First-principles data

With HSE06, we obtain for Ba<sub>2</sub>PdTiO<sub>5</sub> in P4/mmm, No. 123 a computed least direct gap of 2.70 eV and a computed band gap with spin-orbit coupling of 2.47 eV.
Calculations on ThSn6Ru4Te6 in R-3 (no spin) with r2SCAN yield a computed least direct gap of 0.24 eV.
With HSE06+D3, we obtain for SnSbSeSF in C2/m, No. 12 a computed least direct gap of 1.21 eV, a computed band gap with spin-orbit coupling of 1.16 eV, a density of 5.58 g/cm³ and an energy above competing phases of 36 meV/atom.
With r²SCAN+U, we obtain for MoO(SO<sub>4</sub>) in P2<sub>1</sub>/m, No. 11 a computed least direct gap of 1.45 eV.
With HSE06, we obtain for CaI<sub>2</sub> in P-3m1, No. 164 a computed least direct gap of 5.20 eV.
With HSE06, we obtain for ClF in I4mm a computed least direct gap of 4.41 eV.
Calculations on Bi<sub>2</sub>SnS<sub>4</sub> in Pnma, No. 62 with r2SCAN yield a computed least direct gap of 0.96 eV.
Calculations on BeTaBO5 in P21/c with HSE06 yield a computed least direct gap of 5.09 eV.
Calculations on AgBiTi2O6 in R3 with HSE06 yield a computed least direct gap of 3.79 eV.
Experiment gives Te4O9 (R-3) a density of 5.9 g/cm³ (single crystal). With HSE06+D3, we obtain for Te4O9 in P-3 a computed least direct gap of 4.25 eV, a computed band gap with spin-orbit coupling of 3.75 eV, a density of 5.70 g/cm³ and an energy above competing phases of 39 meV/atom.
With r²SCAN+U, we obtain for AlVO<sub>4</sub> in Cmm2, No. 35 a computed least direct gap of 1.98 eV.
Calculations on BiCl<sub>3</sub> in C2/m, No. 12 with r2SCAN yield a computed least direct gap of 3.65 eV.
With HSE06+D3, we obtain for LiYSn<sub>3</sub>Te<sub>5</sub> in R3m, No. 160 a computed least direct gap of 0.82 eV, a density of 6.21 g/cm³ and an energy above competing phases of 28 meV/atom.
Calculations on SrIn<sub>2</sub>S<sub>4</sub> in Fddd, No. 70 with HSE06 yield a computed least direct gap of 3.26 eV, a density of 4.01 g/cm³ and an energy above competing phases of -54 meV/atom.
With HSE06, we obtain for ordered Mg<sub>0.5</sub>Zn<sub>0.5</sub>As in Pca2<sub>1</sub>, No. 29 a computed least direct gap of 1.07 eV.
Calculations on LiBa<sub>2</sub>UO<sub>4</sub>N in P4/mmm, No. 123 with r2SCAN yield a computed least direct gap of 1.68 eV.